Calculated properties

crystal; symmetry; theory; V/N [Å³/atom]
trigonal Ni4 O9 Ta2; P-3c1, no. 165; r2SCAN+U; 10.6
CsMoP2O7; P21/c; r2SCAN+U; 15.2
monoclinic Ac1 Br6 Na1 Tl2; P2_1/c, no. 14; r2SCAN+rVV10; 34.5
tetragonal Hg1 Li1 Rb1 Se2; I-4m2, no. 119; r2SCAN+rVV10; 26.4